cubic rocksalt (B1) ZnO with 4.17% manganese substitution on the cation sublattice, zero stress, one Zn46Mn2O48 special quasirandom structure (SQS) by r2SCAN+rVV10 (remark: not checked against measurements) => lattice constant a 4.261 Å
hydroxylated α-cristobalite SiO2(101) (single silanols, 4.9 OH/nm²), surface O atom (bonded to H and Si, and to Fe of the adsorbate; 0.1 Å above the adsorbate-free surface's top heavy atom) beside the adsorbed product of the step O-Fe(C5H5)* + H2S → O-Fe(SH)* + CpH (earlier: FeCp2 binds at O-H and loses Cp as CpH), coverage = 0.61/nm2 by r2SCAN+rVV10 (remark: the product may have lower forms) => bond length O-H 0.96 Å, bond length O-Si 1.68 Å, bond length O-Fe (to the adsorbate) 2.08 Å